DFT results

Na$_3$LiBe$_2$F$_8$ (P2$_1$/c) was studied in r²SCAN (remark: without LO-TO splitting), where its highest Γ-point phonon frequency equals 981 cm^-1.
Within r2SCAN+rVV10, Zn2(SeO3)Cl2 (Pccn) (remark: without LO-TO splitting) is found to have a highest Γ-point phonon frequency of 836 cm^-1.